Simulation summary

Calculations on monoclinic SrZnBe2F8 in C2/m with r²SCAN yield a 3d-projected electron count per Zn site in the occupied bands of 10, a DOS-weighted average of E − E_VBM over occupied Zn 3d states of -2.37 eV, a 2p-projected electron count per F site in the occupied bands of 5.7 and a DOS-weighted average of E − E_VBM over occupied F 2p states of -2.36 eV.